Computed values

When Lu-doped polar orthorhombic ZrO$_{2}$ (Pca2₁) with Lu on 12.5% of cation sites and charge-compensating vacancies on 3.12% of O sites (fully relaxed (zero stress), one Zr$_{28}$Lu$_{4}$O$_{62}$ SQS realization, single ferroelectric domain, Voigt axes 1 ∥ long lattice vector and 3 ∥ P counted from fluorite) is calculated with LDA (remark: not checked against measurements; the polar phase is strongly distorted; uncertain, as one strain is very soft; functionals disagree widely; the atoms moved further after the cell was relaxed, which leaves some stress), the piezoelectric coefficient d$_{33}$ is 8.8 pm/V.

When ZrO$_{2}$ in the polar orthorhombic Pca2_1 structure with La replacing 12.5% and Si replacing 6.25% of the cations, charge-balanced by vacancies on 3.12% of the O sites (fully relaxed (zero stress), one Zr$_{26}$La$_{4}$Si$_{2}$O$_{62}$ SQS realization, single ferroelectric domain, Voigt axes 1 ∥ long lattice vector and 3 ∥ P counted from fluorite) is calculated with LDA (remark: not checked against measurements; the polar phase is strongly distorted; functionals disagree widely), the piezoelectric coefficient d$_{33}$ is -8.0 pm/V and the effective thin-film piezoelectric constant d33,f, clamped in plane, along c is -7.94 pm/V.

We ran PBEsol on Sc-doped wurtzite AlN with Sc on 33.3% of cation sites, confined to alternate (0001) planes (Al$_{32}$Sc$_{16}$N$_{48}$ periodic cell, no epitaxial constraint, relaxed lattice, free of domain walls) and found that its piezoelectric coefficient d$_{33}$ is 18.4 pm/V, its piezoelectric coefficient d$_{31}$ is -7.1 pm/V, its piezoelectric coefficient d$_{15}$ is -3.5 pm/V and its effective thin-film piezoelectric constant d33,f, clamped in plane, along c is 9.82 pm/V.

When Sc-substituted wurtzite GaN (58.3% cation-site substitution) (fully relaxed, single Sc$_{28}$Ga$_{20}$N$_{48}$ SQS, single domain) is calculated with r²SCAN+rVV10 (remark: this method missed its lab check; uncertain, as one strain is very soft), the piezoelectric coefficient d$_{33}$ is 142.5 pm/V, the piezoelectric coefficient d$_{31}$ is -46.0 pm/V and the piezoelectric coefficient d$_{15}$ is -1.1 pm/V.